{"compound": "amorphous InGaZnO_x (In/Ga/Zn molar ratio 1/1/2)", "system": "Zn atom (bonded to 4 O; 3.96 Å from the defect) at an O vacancy holding two H (charge +2; as one H on metal and a hydroxyl; the missing O was bonded to 3 In and 1 Zn; nearest metals Zn at 1.9 Å, In at 2.0 Å, In at 2.3 Å, In at 2.9 Å and Zn at 3.7 Å)", "method": "HSE06 on r2SCAN geometries", "remark": "such values missed their lab check; a learned potential made the glass", "⁶⁷Zn quadrupolar coupling constant C_Q [MHz]": 26.1}
{"compound": "amorphous InGaZnO4 (cooled at 270 K/ps)", "system": "Zn atom (bonded to 4 O; 3.83 Å from the defect) at an O vacancy holding one H (charge +1; as H on metal; the missing O was bonded to 2 In and 2 Ga; nearest metals Ga at 1.8 Å, In at 2.1 Å, Ga at 2.3 Å, In at 2.5 Å and In at 3.6 Å)", "method": "HSE06 on r2SCAN geometries", "remark": "such values missed their lab check; a learned potential made the glass", "⁶⁷Zn quadrupolar coupling constant C_Q [MHz]": 17.5}
{"compound": "amorphous InGaZnO_x (In/Ga/Zn molar ratio 1/1/4)", "system": "Zn atom (bonded to 4 O at 1.93 to 2.06 Å), defect-free, quenched sample 4", "method": "HSE06 on r2SCAN geometries", "remark": "such values missed their lab check; a learned potential made the glass", "⁶⁷Zn quadrupolar coupling constant C_Q [MHz]": -20.4}
{"compound": "amorphous InZnO_x (In/Zn = 1/1)", "system": "Zn atom (bonded to 4 O; 3.26 Å from the defect) at an O vacancy (charge 0; the missing O was bonded to 3 In and 1 Zn; nearest metals Zn at 1.9 Å, In at 2.1 Å, In at 2.2 Å, In at 2.7 Å and Zn at 3.3 Å)", "method": "DFT (r2SCAN)", "remark": "such values missed their lab check; a learned potential made the glass; the structure isn't a minimum in HSE06; it may ionize in a larger cell", "⁶⁷Zn quadrupolar coupling constant C_Q [MHz]": -16.8, "asymmetry parameter η of the electric field gradient tensor": 0.55}